Simulation summary

We ran RPBE on PbSi3C4 (Pmm2, no. 25) (remark: doubtful: it includes the strain energy of another functional's geometry) and found that its formation energy is 0.3 eV per atom.
We ran PET-OMAD-S (machine-learned potential) on YScBN3 (I4mm, no. 107) and found that its formation energy is -0.8 eV per atom.
When VReS4 (P-3m1, no. 164) is calculated with optB88-vdW (remark: doubtful: it includes the strain energy of another functional's geometry), the formation energy is -0.8 eV per atom.
When Al2B2N3Sb (P3m1) is calculated with PET-OMat-S (machine-learned potential), the formation energy is -0.4 eV per atom.